r2SCAN run on Cl2F18Nb6Sr3 in #164 finished: volume = 16.4 Å^3/atom